Si(100)-(2×1) surface with every surface dimer terminated by one Cl per atom, etch step (*Ge)2SiCl2 + HCl(g) → (*Ge)SiCl3 + *GeH (HCl breaking the Si-Ge back bond; once the site has reacted with 1 Cl2; Ge in place of two of the site's Si neighbours), cell area 1.18 nm² by HSE06-D3(BJ)//r2SCAN+rVV10 (remark: not checked against measurements; includes the strain of a crowded layer) -> adsorption energy of the reactant in the initial state, negative when bound -0.18 eV, reaction energy referenced to the separated reactants -0.03 eV, reaction energy from the separated reactants to the product, at the best site found -0.94 eV
α-cristobalite SiO2(101) with 4.9 single silanols per nm², reaction Sn-O-H* + Hf(NMe2)4 → Sn-O-Hf(NMe2)3* + HNMe2 (next cycle's ligand exchange; following O-H* + SnCl4 → O-SnCl3* + HCl and then O-SnCl3* + H2O → O-SnCl2(OH)* + HCl and then O-SnCl2(OH)* + H2O → O-SnCl(OH)2* + HCl and then O-SnCl(OH)2* + H2O → O-Sn(OH)3* + HCl; the grafted Sn is bonded to one O and one OH of the surface), 1.63 nm² cell by ωB97M-V//r2SCAN+rVV10 (remark: not checked against measurements) -> ΔE_ads before reaction (negative if bound) -2.67 eV